Rb$_{6}$BiAs (P4/mmm), at p = 1.5 GPa | DFT-PBE (remark: doubtful: the gap is so narrow that the bands may be inverted) | mean electron mass 0.09 electron masses
germanium(IV) nitride (P31c) | DFT-PBEsol | mean electron mass 0.26 electron masses
HgZnS$_{2}$ (P6$_{3}$mc), [1$\bar{1}$00], [0001] shear strain component = +6.75% | DFT (r2SCAN) | mean electron mass 0.10 electron masses
Ba$_{2}$SnTiO$_{6}$ (P4/mmm), at p = 4 GPa | DFT (r2SCAN) (remark: doubtful) | mean electron mass 0.71 electron masses